An In atom (bonded to 6 O; 3.65 Å from the defect) at an O vacancy (charge 0; the missing O was bonded to 2 Ga and 1 Zn; nearest metals Ga at 1.3 Å, Zn at 1.9 Å, Ga at 2.5 Å, Ga at 3.1 Å and Zn at 3.4 Å) in non-crystalline InGaZnO4 was studied in r2SCAN meta-GGA (remark: not checked against measurements; a learned potential made the glass; with the core hole its sign may differ), where its In 1s BE shift (initial state only) vs. mean In BE of the defect-free film equals -0.27 eV and its initial-state chemical shift of the In 1s XPS binding energy from the same atom's defect-free value equals -0.09 eV.